[hybrid DFT (HSE06)] monoclinic HfO2 (P21/c), Ca on Hf's site next to a vacancy of O, charge -1, spin 1/2, on the O site with 3 Hf at a mean 2.08 Å, about C1 symmetry, nucleus: Hf with 6 O at 2.04 to 2.23 Å, 3.44 Å from the atom with the most spin (remark: hardly checked against measurements for such a metal; the orbital term is left out, and may be large; the isotropic part lacks core polarization): isotropic hyperfine coupling constant of ¹⁷⁷Hf = 105 MHz, ¹⁷⁷Hf dipolar HFC A_dip (A∥ = A_iso + 2A_dip) = 10.9 MHz
[PBEsol on HSE06 geometries] baddeleyite (ZrO2), Au-for-Zr substitution (Au_{Zr}), charge 0, spin 1/2, about C1 symmetry, nucleus: Zr with 7 O at 2.05 to 2.29 Å, 2.12 Å from the atom with the most spin (remark: this charge is never the stable one; the isotropic part is numerically unsure by about 3 MHz; the isotropic part lacks core polarization): isotropic component of the ⁹¹Zr hyperfine tensor = 8.88 MHz
[PBE0-D3(BJ)/SMD//B3LYP-D4 with 12 explicit outer waters] the aqueous equilibrium [WO2(C2H3O2)(OH)(H2O)2] + C2H4O2 ⇌ [WO2(C2H4O2)2(OH)2] + H2O, ligand, in any protonation state: acetate (remark: not checked against measurements, and ωB97M-V/SMD's mean absolute error on binding constants is 2.5 log units): logarithm of the equilibrium constant (log_10 K) at 25 °C = -3.8
[DFT (PBEsol)] bare Al(111) surface, band of the Al-Cl stretch of Cl bonded to Al and Mo (mixed with the antisymmetric Mo-Cl stretch of Cl bonded to Al and Mo; Al-Mo stretch of Mo bonded to four Al and four Cl; 3 modes per cell) at the reacting site before the step MoCl4* → MoCl3* + Cl* (earlier: MoCl5 dissociates at its bond to Cl), slab model with a cell area of 1.1 nm² (remark: such values missed their lab check in r2SCAN+rVV10): intensity-weighted band center in the harmonic approximation = 325 cm⁻¹